{"formula": "TaSi₂ (tantalum disilicide)", "sg": "P6₂22, No. 180", "case": "off-center H on the Si site", "xc": "r²SCAN", "remark": "another form has nearly the same energy", "point-defect relaxation volume from a 243-site supercell calculation [Å3]": -0.6, "minimum interatomic distance between the defect atom and Si [Å]": 1.69, "displacement of the H defect atom from its site center [Å]": 1.04, "Q_Bader(H), defect atom [e]": -0.57}
{"formula": "otherwise hydrogen-terminated Si(001) 2x1 surface whose outermost substrate layer is Ge", "case": "reaction GeH2* → Ge* + H2(g) (elimination from an adsorbed fragment; the group's H leaves with one of its own H atoms) bridging neighbouring atoms of two dimers in one row (Ge and Ge), 2.36 nm² cell", "xc": "rev-vdW-DF2//r2SCAN+rVV10", "remark": "not checked against measurements; a lower path may exist", "reaction barrier [eV]": 1.46, "reverse barrier height with respect to the products in their adsorbed state [eV]": 1.19}
{"formula": "bare (110) face of tungsten", "case": "reaction Hf(NEtMe)4 → C12H31HfN4* + H* (by C-H scission; Hf(NEtMe)4 = tetrakis(ethylmethylamido)hafnium) at a full inhibitor layer of butanethiol (bound by BuSH → C4H9* + S* + ½ H2; 2.7 per nm²), less one molecule per cell,, 1.48 nm² cell", "xc": "r2SCAN+rVV10", "remark": "not checked against measurements; a product has no bond to the surface, and might desorb", "energy of the adsorbed products relative to the separated reactants [eV]": -0.91}
{"formula": "β-Si3N4(0001) with 6.0 OH and 6.0 NH per nm²", "case": "reaction N-H* + Mo(NMe2)4 → N-Mo(NMe2)3* + HNMe2 (Mo(NMe2)4 = tetrakis(dimethylamido)molybdenum), 1.50 nm² cell, gas at 10 Pa", "xc": "transition-state theory on rev-vdW-DF2//r2SCAN+rVV10", "remark": "this method missed its lab check on sticking probabilities; a higher saddle may lie on the way; a structure isn't fully relaxed; an unconfirmed saddle; its electronic state is in doubt; other bonds change too; the product isn't quite the equation's; the slab has a lower form; with estimated vibrations", "log10 of the site-normalised net rate (s⁻¹) at 150 °C, parallel reactions not considered": -10.7, "log10 of the site-normalised net rate (s⁻¹) at 250 °C, parallel reactions not considered": -9.5, "log10 of the site-normalised net rate (s⁻¹) at 350 °C, parallel reactions not considered": -8.6, "log10 of the site-normalised net rate (s⁻¹) at 450 °C, parallel reactions not considered": -7.9}
{"formula": "gaseous Mo(O)EtCl", "case": "name: chloro(ethyl)oxomolybdenum", "xc": "PBE0-D3(BJ)//ωB97X-D3(BJ)", "remark": "a ground state's spin is unsure", "electronic energy difference (triplet minus singlet) [eV]": -0.09}
{"formula": "4H-SiC(0001), with one H on each top Si atom, after adsorbing 4.1 HCl per nm²", "case": "0.98 nm² cell", "xc": "rev-vdW-DF2//r2SCAN+rVV10", "remark": "a rebuilt layer, which a real surface needn't reach; on the hexagonally stacked one of this polytype's two terraces; r2SCAN+rVV10 missed its lab check on level shifts", "shift of the vacuum level from the unmodified surface, relative to the potential deep in the slab [eV]": 0.45}
{"formula": "Si₃H₈ on α-cristobalite SiO₂(101) with 4.9 single silanols per nm²", "case": "coverage 0.61 per nm², intact", "xc": "r2SCAN+rVV10", "remark": "some Bader basins are ill defined", "net Bader charge of the adsorbate [e]": 0.02}
{"formula": "intermediate complex in the ligand exchange CuI + Zn(C₂H₅)₂ → Cu(C₂H₅) + Zn(C₂H₅)I in the gas phase", "case": "singlet, with both the old and the new bonds, off the path", "xc": "PW6B95-D3(BJ)//ωB97X-D3(BJ)", "remark": "not checked against measurements", "enthalpy relative to the separated reactants at 298 K [kJ/mol]": -115.6}
{"formula": "hydroxylated m-ZrO₂(1̄11) slab carrying 4.5 bridging OH per nm²", "case": "HfI4 adsorbed, 1.33 nm² cell, gas at 10 Pa", "xc": "transition-state theory on ωB97M-V//r2SCAN+rVV10", "remark": "not checked against measurements; includes a rearrangement of the surface", "log10 of the equilibrium fractional coverage by the intact molecule at 250 °C, ignoring reactions": 0.0}
{"formula": "reactant-side complex (gas-phase ligand exchange, NbI₅ + AlH(CH₃)₂ → NbHI₄ + Al(CH₃)₂I)", "case": "singlet", "xc": "ωB97X-D3(BJ)", "scissile Nb–I bond distance [Å]": 2.73, "Nb-I Mayer bond order (bond broken by the reaction)": 0.99, "scissile Al–H bond distance [Å]": 1.60, "Al-H Mayer bond order (bond broken by the reaction)": 0.91, "niobium–hydrogen distance for the bond that the reaction forms [Å]": 3.73, "Nb-H MBO (bond formed on reaction)": 0.02}
{"formula": "4H-SiC (P63mc) with Ga on 6.25% of the C sites (3.0×10²¹ cm⁻³)", "case": "periodic array of neutral dopants, site beside 4 Si (hexagonal), at the undoped r2SCAN lattice, site symmetry 3m, no spin-orbit coupling", "xc": "TASK on r2SCAN geometries", "remark": "not checked against measurements; another form is close in energy, and other methods may prefer it; the valence band edge is ill-defined", "calculated mean energy of the second-lowest minority-spin impurity band in the gap (above the valence band edge) [eV]": 1.07, "calculated bottom of the second-lowest minority-spin impurity band in the gap (above the valence band edge) [eV]": 0.57, "calculated top of the second-lowest minority-spin impurity band in the gap (above the valence band edge) [eV]": 2.70, "filling of the second-lowest minority-spin impurity band in the gap [%]": 84, "share on Ga of the second-lowest minority-spin impurity band in the gap [%]": 33, "neighbor-atom character around Ga of the second-lowest in-gap impurity band in the minority-spin channel [%]": 27}
{"formula": "the gas-phase dissociative electron attachment e⁻ + tBuSH → (CH3)2CSH + CH3⁻", "case": "parent molecule: tert-butanethiol", "xc": "r2SCAN-D4//ωB97X-D3(BJ)", "remark": "not checked against measurements", "0 K thermochemical threshold energy [eV]": 3.20}
{"formula": "non-crystalline In-Zn oxide of metal composition In:Zn = 1:3", "case": "13 O atoms (those within 4 Å of the defect) at an O vacancy (charge +2; the missing O was bonded to 2 In and 2 Zn; nearest metals In at 2.2 Å, Zn at 2.5 Å, Zn at 2.5 Å, In at 2.7 Å and In at 3.2 Å)", "xc": "r²SCAN", "remark": "not checked against measurements; a learned potential made the glass; without the cell's charged background, about 0.2 eV higher per unit of positive charge", "mean O 1s ΔBE (initial state, same atoms, defective minus defect-free) [eV]": 0.13}
{"formula": "Al₇BN₈", "sg": "Cm, No. 8", "case": "tantalum replacing aluminum (Ta_Al), an ordered alloy, on the 4b site with 4 N neighbours at a mean 1.90 Å, with the pure elements as reservoirs", "xc": "HSE06", "remark": "a hybrid suits this metal reservoir poorly; not checked against measurements", "E_form at the VBM (q = -3) [eV]": 17.51}
{"formula": "zinc-blende GaP", "sg": "F-43m", "case": "Ti on Ga's site, in its lowest form at each charge", "xc": "r²SCAN", "remark": "not checked against measurements", "relaxation volume at charge +1, Fermi level at the top of the valence band [Å3]": 6.1, "relaxation volume for q = +1, EF at the CBM [Å3]": 3.0, "strain derivative of the defect formation energy, dE_f/dε, for biaxial tension in the (001) plane, q = +1, EF at the VBM [meV/%]": -38, "strain coefficient of the formation energy for uniaxial stress along [110], tension positive, charge state q = +1, EF = VBM [meV/%]": -19}
{"formula": "IrIn3", "sg": "Pnma", "case": "r2SCAN structure, axes c < a < b", "xc": "LAK + Boltzmann transport with a constant mean free path", "remark": "the same calculation in r2SCAN missed its lab check", "apparent carrier conc. n_Hall at 295 K (from magnitude of avg. RH) [×10²² cm⁻³]": 3.11, "Hall mobility at 295 K divided by the mean free path in nm [cm²/(V s)]": 0.893}
{"formula": "gas-phase reaction Hf(NMe2)3(SMe) → Hf(NMe2)3 + SMe", "xc": "ωB97M(2)//PBE0-D3(BJ)", "remark": "not checked against measurements", "ΔH_diss(298 K) of the bond [kJ/mol]": 396.4}
{"formula": "amorphous InGaZnO₄ generated with a cooling rate of 270 K/ps", "case": "O atom (neighbours Zn at 1.93 Å (which has 4 O), In at 2.09 Å (4 O), In at 2.13 Å (5 O); 2.8 Å from the defect) at an O vacancy (charge +1; the missing O was bonded to 2 In and 1 Ga; nearest metals Ga at 2.0 Å, In at 2.3 Å, In at 2.6 Å, Zn at 2.8 Å and In at 3.1 Å)", "xc": "LAK on r2SCAN geometries", "remark": "not checked against measurements; a learned potential made the glass; this form is never the stable one in HSE06", "one-third of the trace of the ¹⁷O hyperfine tensor [MHz]": -49.0, "smallest-magnitude ¹⁷O A-tensor principal component [MHz]": -41.4, "intermediate-magnitude principal value of the ¹⁷O hyperfine tensor [MHz]": -41.7, "oxygen-17 principal hyperfine parameter A of largest magnitude [MHz]": -64.1}
{"formula": "loss of F⁻ from RuF₂(NH₂) on gas-phase electron attachment to leave neutral RuF(NH₂)", "xc": "ωB97M-V//ωB97X-D3(BJ)", "remark": "not checked against measurements; a ground state's spin is unsure", "0 K thermochemical threshold energy [eV]": 0.65}
{"formula": "Gd-doped wurtzite GaN with Gd on 33.3% of cation sites", "case": "(0001) film at -2% biaxial strain, one quasi-random Ga32Gd16N48 cell, single domain", "xc": "LDA", "remark": "not checked against measurements", "e33 [C/m²]": 1.06, "e31 [C/m²]": -0.78, "e15 [C/m²]": -0.58, "thin-film piezoelectric stress constant e31,f (clamped) [C/m²]": -1.31}
{"formula": "gas-phase dissociative electron attachment e⁻ + Zr(OMe)2 → Zr(OMe) + OCH3⁻", "xc": "CCSD(T)//ωB97X-D3(BJ)", "remark": "not checked against measurements; a ground state's spin is unsure", "0 K thermochemical threshold energy [eV]": 3.38}
{"formula": "sinoite (disilicon dinitride oxide)", "case": "aluminum replacing silicon (Al_Si), charge +1, spin 1, about C1 symmetry, nucleus: O with 2 Si at 1.60 to 1.64 Å, 2.65 Å from the atom with the most spin, mean of 2 alike", "xc": "PBEsol on HSE06 geometries", "a_iso(¹⁷O) [MHz]": -3.92, "¹⁷O axial hyperfine parameter b with A∥ = a + 2b [MHz]": -2.69, "¹⁷O quadrupolar coupling constant CQ [MHz]": -4.59, "spin-up minus spin-down electron count in the atom's Voronoi cell [electrons]": 0.032}
{"formula": "L21 Cu₂InSc", "case": "r2SCAN structure", "xc": "r2SCAN+SOC + Boltzmann transport with a constant mean free path", "remark": "the same calculation in r2SCAN missed its lab check; the mean Hall coefficient's sign depends on the scattering that is assumed", "normal Hall coefficient at 295 K (low field, negative for n-type conduction) [×10⁻¹⁰ m³/C]": 1.59}
{"formula": "the reaction SiCl2* → SiCl* + Cl* on Ni/Si-terminated NiSi(111) precovered with 13.0 Si per nm²", "case": "1.16 nm² cell", "xc": "harmonic transition-state theory on rev-vdW-DF2", "remark": "this method missed its lab check on clean surfaces' barriers", "lg(k_fwd/s⁻¹) at 200 °C": 6.7, "lg(k_fwd/s⁻¹) at 300 °C": 7.8, "lg(k_fwd/s⁻¹) at 400 °C": 8.5, "log10 of the reverse rate constant in s⁻¹ at 300 °C, per site at unit coverages": 6.1, "log10 of the probability of reaction per surface impingement from the gas at 300 °C": 0.0}
{"formula": "adsorbate-free Cu (111) facet", "case": "Br atom (in BBr2; bonded to B) of reacted BBr3 (split into BBr2 (on Cu) and Br (on Cu)), coverage 1.14 per nm²", "xc": "PBEsol ΔSCF on r2SCAN+rVV10 geometries", "remark": "not checked against measurements; other products may be lower", "BE(Br 3d5/2) + Φ(adsorbate-free surface) − BE(Br 3d5/2, Br bonded to B in BBr₃ gas) [eV]": -2.52}
{"formula": "bare (110) face of molybdenum", "case": "reaction MoCl5 → MoCl4* + Cl* at a full inhibitor layer of 2,2,6,6-tetramethyl-3,5-heptanedione (enol) (bound by Hthd → C11H19O2* + ½ H2; 1.3 per nm²), 1.54 nm² cell, gas at 10 Pa", "xc": "transition-state theory on rev-vdW-DF2//r2SCAN+rVV10", "remark": "not checked against measurements; an upper limit; its electronic state is in doubt; other bonds change too; with estimated vibrations", "log10 of the site-normalised net rate (s⁻¹) at 250 °C, parallel reactions not considered": 4.1, "log10 of the site-normalised net rate (s⁻¹) at 400 °C, parallel reactions not considered": 4.1, "log10 of the site-normalised net rate (s⁻¹) at 550 °C, parallel reactions not considered": 4.0}
{"formula": "one K atom on free-standing monolayer 1H-MoS2 with two neighbouring empty S columns", "case": "at the transition state for passing through", "xc": "r2SCAN+rVV10", "distance from the sheet's mid-plane [Å]": 0.00, "K Bader charge [e]": 0.62, "Hirshfeld-partitioned spin magnetization on K [Bohr magnetons]": 0.06, "spin moment of the whole cell (N↑ − N↓) [Bohr magnetons]": 1, "minimum K–Mo separation [Å]": 2.34, "minimum K–S separation [Å]": 2.95}
{"formula": "reaction AlOCl₂(g) → AlOCl(g) + Cl(g)", "xc": "ωB97M-V//ωB97X-D3(BJ)", "remark": "not checked against measurements", "BDE at 0 K [eV]": 3.32}
{"formula": "gas-phase electron-impact dissociative ionization Ir(CO)(NO) + e⁻ → NO⁺ + Ir(CO) + 2e⁻", "xc": "CCSD(T)//ωB97X-D3(BJ)", "remark": "not checked against measurements; some of this molecule's thresholds have a large triples correction", "0 K thermochemical threshold energy [eV]": 11.82}
{"formula": "the reaction RuO3* → RuO2* + O* on Ru(0001) precovered with 9.8 O per nm²", "case": "1.02 nm² cell", "xc": "RPBE//rev-vdW-DF2", "remark": "this method puts whole depositions too far uphill", "ΔEr (each adsorbed species calculated separately) [eV]": -0.46}
{"formula": "Mo substituting for Si at the asymmetric 60° grain boundary (-9 3 4)/(-5 -1 20) in C11b MoSi2", "case": "lowest arrangement found, 3.32 antisite atoms per nm²", "xc": "LAK + Landauer transport", "remark": "the same calculation in r2SCAN missed its lab check on pure metals' clean boundaries; sensitive to the cell, as the crystal has few channels; may not be converged", "resistance-area product [fΩ m²]": 33.7, "mean electron reflection probability for incidence from the (9̄ 3 4) grain [%]": 77.7, "mean electron reflection probability for incidence from the (5̄ 1̄ 20) grain [%]": 80.5, "area-normalized Landauer conductance [×10¹⁵ S/m²]": 0.02351}
{"formula": "Cu self-diffusion along the coincidence interface of Cu(111) with two sheets of 2H-MoS2", "case": "matched at 19:12 surface cells, rotated by 6.6°, MoS2 strained by -0.2% and -0.2%", "xc": "rev-vdW-DF2", "remark": "the same calculation in r2SCAN missed its lab check; an idealized interface", "E_f(V_Cu) [eV]": 0.42, "Cu self-interstitial formation energy [eV]": 1.30}